Computed values

Compound & Space group & Method & Density [g/cm³] & Energy above competing phases [meV/atom] \\
\hline
KBaCu$_{3}$O$_{6}$ & Cmcm, no. 63 & r2SCAN+U & 4.27 & 36 \\